compound & symmetry & case & theory & remark & result \\
\hline
CsYCdTe3 (cesium yttrium cadmium telluride) & Cmcm, No. 63 & (041)-oriented surface & DFT-r2SCAN & - & surface energy σ 0.30 J/m² \\
2H-SrNiO3(30-31) slab & - & no spin & r2SCAN+U & may be polar & surface energy σ 1.14 J/m² \\
ScHfTaO6 (scandium hafnium tantalum oxide) & P321, No. 150 & - & DFT-r2SCAN & - & formation energy -3.54 eV per atom \\
Ni-Ag-In compound NiAgIn4 & P4/mmm, No. 123 & - & DFT-r2SCAN & - & average volume per atom 21.6 Å³/atom \\
Zr-Zn-Al compound Zr2Zn3Al & R-3m, No. 166 & (0001)-oriented surface & PET-MAD, on structures that it relaxed and DFT didn't & on the Zr side of (0001), next to Zr & E_a(CH4(g) dissociative adsorption, MLIP//MLIP) 0.26 eV; energy barrier for CH4(ads) dissociation from a machine learning force field (MLFF), with structures optimised by the same model 0.80 eV; energy of the CH4 dissociation transition state, optimised and evaluated with a machine-learned interatomic potential 0.26 eV \\
BaNi2Ge2 (barium nickel germanide) & I4/mmm, No. 139 & (001)-oriented surface & BEEF-vdW, on RPBE's structures & - & adsorption energy ΔE_H calculated with the BEEF-vdW functional 0.14 eV; adsorption energy ΔE_S calculated with the BEEF-vdW functional -1.80 eV; difference in adsorption energies ΔE_ads(H) − ΔE_ads(S) at the BEEF-vdW level 1.94 eV \\
MgCuSn & F-43m & (110) surface & DFT-r2SCAN & - & surface energy σ 1.00 J/m² \\
ZnTiF6 & R-3 & - & r2SCAN0 & - & computed band-gap energy 7.86 eV \\